DFT results

Calculations on Ca2Cu5Zn4 [Fmmm] with r2SCAN meta-GGA yield a real dielectric function ε1(633 nm) of -14 and an imaginary part of the dielectric constant at a wavelength of 633 nm of 11. With r2SCAN meta-GGA, we obtain for tetragonal intermetallic Ti3Co2 [#123] a real dielectric function ε1(633 nm) of 8.8 and an imaginary part of the dielectric constant at a wavelength of 633 nm of 19. With r2SCAN meta-GGA, we obtain for HfTiCSe [P63mc] a real dielectric function ε1(633 nm) of -0.14 and an imaginary part of the dielectric constant at a wavelength of 633 nm of 9.9. With r2SCAN meta-GGA, we obtain for hexagonal intermetallic TiCuSn [#194] a real dielectric function ε1(633 nm) of 5.7 and an imaginary part of the dielectric constant at a wavelength of 633 nm of 15.